ordered W<sub>0.5</sub>Mo<sub>0.5</sub>O<sub>3</sub> (#160), at a pressure of 4 GPa by HSE => change in volume -2.647 %